binary-encounter-Bethe (BEB) theory on Hartree-Fock orbitals with an ωB97M-V threshold run on gaseous CuCl(CNMe), name: chloro(methyl isocyanide)copper (remark: not checked against measurements; its ionization threshold is unsure; Hartree-Fock's electronic state may differ from DFT's) finished: maximum total ionisation cross section by electron impact = 11.8 Å², electron ionization (EI) cross-section peak energy = 88 eV
binary-encounter-Bethe (BEB) theory on Hartree-Fock orbitals with an ωB97M-V threshold run on gaseous OsI, name: osmium monoiodide (remark: not checked against measurements; its ionization threshold is unsure; Hartree-Fock's electronic state may differ from DFT's) finished: maximum total ionisation cross section by electron impact = 11.9 Å², electron ionization (EI) cross-section peak energy = 57 eV
binary-encounter-Bethe (BEB) theory on Hartree-Fock orbitals with an ωB97M-V threshold run on gaseous SnH(OMe), name: hydrido(methoxo)tin (remark: not checked against measurements) finished: maximum total ionisation cross section by electron impact = 8.86 Å², electron ionization (EI) cross-section peak energy = 68 eV
binary-encounter-Bethe (BEB) theory on Hartree-Fock orbitals with an ωB97M-V threshold run on gaseous Mo(CO)(NO), name: carbonyl(nitrosyl)molybdenum (remark: not checked against measurements; its ionization threshold is unsure; Hartree-Fock's electronic state may differ from DFT's; a ground state's spin is unsure) finished: maximum total ionisation cross section by electron impact = 10.8 Å², electron ionization (EI) cross-section peak energy = 84 eV
binary-encounter-Bethe (BEB) theory on Hartree-Fock orbitals with an ωB97M-V threshold run on gaseous Hmmp, name: 1-methoxy-2-methyl-2-propanol finished: maximum total ionisation cross section by electron impact = 15.8 Å²
binary-encounter-Bethe (BEB) theory on Hartree-Fock orbitals with an ωB97M-V threshold run on gaseous HCN, name: hydrogen cyanide finished: maximum total ionisation cross section by electron impact = 3.43 Å²
binary-encounter-Bethe (BEB) theory on Hartree-Fock orbitals with an ωB97M-V threshold run on gaseous Al(allyl)2, name: bis(allyl)aluminium (remark: not checked against measurements) finished: maximum total ionisation cross section by electron impact = 18.4 Å², electron ionization (EI) cross-section peak energy = 67 eV
binary-encounter-Bethe (BEB) theory on Hartree-Fock orbitals with an ωB97M-V threshold run on gaseous Se(OEt), name: ethoxoselenium (remark: not checked against measurements) finished: maximum total ionisation cross section by electron impact = 10.5 Å², electron ionization (EI) cross-section peak energy = 74 eV